Calculations on Sn2CGe (No. 186) (biaxially strained by -2.4% in the (10-10) plane) with DFT-r2SCAN yield a cell volume per atom of 21 Å3/atom.
Calculations on Li4MgZn3As4 (No. 215) with DFT-PBEsol yield a cell volume per atom of 18 Å3/atom.
Calculations on Hg4S2SeTe (C2/m) with DFT (LDA) yield a calculated energy gap of 0.0 eV.
Calculations on Sn2ZnN (C2/m) with DFT-PBEsol yield a heat of formation of 0.3 eV/atom.
Calculations on GaB2NAs2 (No. 156) with DFT-HSE06 yield a calculated smallest valence-to-conduction band gap at the same k-point of 0.872 eV.
Calculations on Zr2InN (R-3m) with DFT-PBEsol yield a cell volume per atom of 17 Å3/atom.
With DFT-PBEsol, we obtain for Au4Si (No. 121) (-4.5% [110] uniaxial strain) an electronic density of states near the Fermi level (within about 0.2 eV) of 0.129 states/eV per atom and a uniaxial stress (+ tensile, − compressive) of -3.201 GPa.
With DFT-HSE06, we obtain for Cd2SnSiAs4 (No. 82) a calculated energy gap of 0.8 eV.